{"compound": "cubic PdAgZnTl", "space_group": "F-43m", "method": "GGA-PBEsol", "lowest optical phonon at the zone centre (negative if imaginary) [cm⁻¹]": 92.47}
{"compound": "tetragonal CHN", "method": "HSE06+D3", "lowest optical phonon at the zone centre (negative if imaginary) [cm⁻¹]": 213.0}